CuGaNi₂ in Pmmn; r²SCAN; atomic volume: 11 A^3/atom
SiH3Te in P-1; r2SCAN+rVV10; atomic volume: 18 A^3/atom
Cl₆CsRbZr in P3̄1c; r2SCAN+rVV10; atomic volume: 36 A^3/atom
AgCrF₂Te in P4/mmm; r²SCAN; atomic volume: 18 A^3/atom
Ba3Fe2WO9 in P-3m1; r2SCAN+U; atomic volume: 13 A^3/atom
RhZn₈ in I4/mmm; r²SCAN; atomic volume: 14 A^3/atom
MoN₃Pu in P2₁/m; r²SCAN; atomic volume: 15 A^3/atom
Ca₁₃In₁₄ in C2/m; r²SCAN; atomic volume: 29 A^3/atom